Computed values

Q: What does a collision-limit estimate on CCSD(T)//PBE0-D3(BJ) give for the gas-phase reaction [BH2Me]2 → 2 BH2Me (remark: not checked against measurements)?
A: The common logarithm of an upper bound on the high-pressure-limit rate constant in s⁻¹ at 200 °C is 4.8, the common logarithm of an upper bound on the high-pressure-limit rate constant in s⁻¹ at 300 °C is 7.4 and the common logarithm of an upper bound on the high-pressure-limit rate constant in s⁻¹ at 400 °C is 9.1.

Q: What does LAK + Landauer transport give for the Rh-on-Al point defect in the 52.2° asymmetric (3 -4 0)//(2 -11 10) Σ75 grain boundary of RhAl (CsCl structure) (lowest arrangement found, 1.5 antisite atoms per nm²) (remark: the same calculation in r2SCAN missed its lab check on pure metals' clean boundaries; includes any change in the boundary's own structure)?
A: The excess specific resistance relative to the clean boundary is -1.11 fΩ m².

Task: estimate the DFT-PBEsol result for rutile TiO2 with 1 Sn for Ti in 8 formula units (stress-free, space group C2/m) (remark: not checked against measurements).
Answer: lowest Γ-point optical phonon frequency (24-atom cell, no LO-TO splitting) 36 cm-1 and frequency of the highest zone-center optical mode (24 atoms per cell, no LO/TO splitting) 789 cm-1

Task: estimate the ωB97M-V//PBE0-D3(BJ) result for the gas-phase reaction RhI3 + SiH4 → RhHI2 + SiH3I (remark: not checked against measurements; a ground state's spin is unsure).
Answer: ΔH_298K for the reaction -22.3 kJ mol⁻¹, G(products) − G(reactants) at 298 K and 1 bar -31 kJ mol⁻¹, G(products) − G(reactants) at 500 K and 1 bar -39 kJ mol⁻¹ and G(products) − G(reactants) at 700 K and 1 bar -48 kJ mol⁻¹

Task: estimate the ωB97M-V/SMD//B3LYP-D4 result for the transition state in the aqueous cleavage of the Ge-Si bond of Ge(OSiH3)(SiH3)2-SiH3 (a cluster model of SiGe under its native oxide) by HF (3 further explicit waters, etchant at 1 mol/L, direct path with no adduct; at this point: Ge-F forms, Ge-Si breaks and 3 H transfers).
Answer: Wiberg bond order (WBO) of the germanium–silicon bond to the leaving group 0.06, IAO charge on the central Ge atom 0.86 e, IAO-derived partial atomic charge on the Si being displaced -0.14 e and Wiberg bond order of the Ge–F bond being formed 0.56

Q: What does DD-PBE0 on HSE06 geometries give for a F substitutional on O next to interstitial F (F(O)–F(i)) in α-quartz SiO2 (space group P3221) (charge -1, spin 1/2, about C1 symmetry, nucleus: O with 2 Si at 1.60 to 1.65 Å, 1.65 Å from the atom with the most spin) (remark: this charge is never the stable one)?
A: The Fermi contact hyperfine coupling a_iso of ¹⁷O is -62.2 MHz, the oxygen-17 anisotropic hyperfine constant b, defined by A∥ = a + 2b is -15.9 MHz, the quadrupolar coupling constant χ of oxygen-17 is -4.65 MHz and the Voronoi spin population of the atom is 0.095 electrons.

Q: What does LAK + Boltzmann transport with a constant mean free path give for BaOs2P2 (space group I4/mmm) (r2SCAN structure) (remark: not checked against measurements)?
A: The transverse orbital magnetoresistance Δρ/ρ at Bλ = 100 T nm (averaged over three axes) is 0.59 %, the transverse orbital magnetoresistance Δρ/ρ at Bλ = 1000 T nm (averaged over three axes) is 34 %, the longitudinal orbital magnetoresistance Δρ/ρ at Bℓ = 100 T nm, averaged over three axes is 0.23 % and the longitudinal orbital magnetoresistance Δρ/ρ at Bℓ = 1000 T nm, averaged over three axes is 5.8 %.

Task: estimate the r2SCAN+rVV10 on rescaled rev-vdW-DF2 geometries result for N-doped stepped Ir(211) (one dopant atom on the Ir site 4.6 Å below the surface) (N relaxes off the site) (remark: the same calculation in rev-vdW-DF2 missed its lab check on pure metals).
Answer: ΔE for host + NH3(g) → host with N in place of one Ir + 3/2 H2(g) + Ir(s) 4.73 eV